* freestanding HfO2 membrane with (011) faces and 8 cation layers, derived from the polar oIII polymorph (Pca2_1), spontaneous polarization along c, positive termination gains 1 Cl⁻ and negative termination gains 1 H⁺, both per 37 Å²: one-shot HSE06 on r2SCAN+rVV10 orbitals and geometries (remark: this method missed its lab check; sensitive to the arrangement of H; the k-mesh can miss a band edge) bulk-referenced IP on the positive side of the polarization 9.65 eV, E_vac − E_VBM(bulk) at the negative polar surface 6.93 eV
* unsupported 6-cation-layer ZrO2 (001) slab cleaved from the monoclinic P21/c phase, surface excess of 1 O per 27 Å² on each side, as peroxo species: HSE06 on r2SCAN+rVV10 geometries (remark: not checked against measurements; the k-mesh can miss a band edge) energy from the valence band maximum to the vacuum level (average of both surfaces) 7.88 eV, mean electron affinity of the two faces 2.83 eV, theoretical energy band gap (counting any surface states) 5.06 eV
* freestanding Hf0.5Zr0.5O2 membrane with (011) faces and 8 cation layers, derived from the polar oIII polymorph (Pca2_1), polar along c, Hf and Zr ordered in alternate layers, after adsorption of 3 H2O on each face of the 37 Å² cell: one-shot HSE06 on r2SCAN+rVV10 orbitals and geometries (remark: this method missed its lab check; sensitive to the arrangement of H; the k-mesh can miss a band edge) bulk-referenced IP on the positive side of the polarization 6.27 eV, E_vac − E_VBM(bulk) at the negative polar surface 8.57 eV